{"formula": "3C-SiC", "sg": "F-43m", "case": "substitutional Te on the C site, +1 charge state with 1 unpaired e⁻", "xc": "PBEsol", "Te–Si interatomic distance (4 closest Si neighbours) [Å]": 2.36, "spring constant along the Te–Si axis for each of the 4 nearest Si atoms [eV/Å²]": 13.5}